## U<sub>3</sub>RuRh<sub>2</sub>Sn<sub>3</sub> (space group P-6), (0001) in-plane biaxial strain of +1.5%, no out-of-plane cell relaxation
optB88-vdW results
net spin moment: 0.6 μB per atom

## Hf<sub>2</sub>TaV<sub>3</sub>C<sub>4</sub> (space group P-3m1), in the unit cell of Ti<sub>2</sub>TaV<sub>3</sub>C<sub>4</sub>
mBEEF results
net spin moment: 0.3 μB per atom

## Rb<sub>2</sub>Ni<sub>2</sub>ZnO<sub>4</sub> (space group C2/c)
DFT-r2SCAN results
net spin moment: 0.0 μB per atom

## wolframite nickel tungsten oxide, (010)-plane biaxial strain: +2%
vdW-DF2 results
net spin moment: 0.3 μB per atom